DFT results

Formula; Symmetry; System; Functional; First-shell Co bond distance (max.) [Å]; Relative change in the (010) interplanar spacing [%]
CoFe; Cmm2, No. 35; +4.5% (010) biaxial strain; PBEsol; 2.526; -3.495